Computed values

When LaPt (Pnma) is calculated with DFT-PBE, the magnetic moment is 0.00 μB per atom.
We ran DFT-r2SCAN on Sc<sub>2</sub>TaCu<sub>2</sub>P<sub>4</sub> (P-3m1) and found that its volume is 16.4 Å³ per atom.
We ran r2SCAN+rVV10 on Cs4NaBr3 (Im-3m) and found that its density is 3.83 g/cm³ and its cohesive energy is 2.50 eV/atom.
We ran DD-r2SCANH with spin-orbit coupling on AgZrIO6 (P312) and found that its excess of the least direct gap over the band gap by DD-r2SCANH is 0.19 eV.
When K<sub>2</sub>Ba<sub>3</sub>Se<sub>6</sub> (Pmm2) is calculated with r2SCAN+rVV10, the density is 4.25 g/cm³, the energy above competing phases is 46 meV/atom and the cohesive energy is 3.94 eV/atom.
When Cl<sub>2</sub>·H<sub>2</sub>O (P2<sub>1</sub>) is calculated with r2SCAN+D4, the volume is 17.2 Å³ per atom.
We ran DFT-r2SCAN on lithium yttrium double tungstate (P2/c) and found that its density is 6.73 g/cm³, its energy above competing phases is -13 meV/atom and its cohesive energy is 6.45 eV/atom. As measured, LiYW2O8 (P2/c) has a density of 6.73 g/cm³ (wolframite type, single crystal).
We ran DFT-r2SCAN on MgVReO7 (R3) and found that its volume is 18.3 Å³ per atom.
When Ba<sub>2</sub>Mn<sub>3</sub>As<sub>3</sub>F (R-3m) is calculated with r2SCAN+rVV10, the volume is 23.9 Å³ per atom.
We ran DFT-r2SCAN on Mn<sub>3</sub>ScN<sub>3</sub> (Cmcm) and found that its magnetic moment is 0.00 μB per atom.
When 1T-VCl2 (P-3m1) is calculated with r2SCAN+rVV10, the density is 3.20 g/cm³ and the cohesive energy is 4.29 eV/atom. Measurements on VCl2 (P-3m1) find a density of 3.09 g/cm³ (293 K) and a cohesive energy of 3.98 eV per atom (heats of formation).
When K<sub>2</sub>AgBSe<sub>4</sub> (P-1) is calculated with DFT-HSE06, the calculated least direct gap is 2.19 eV.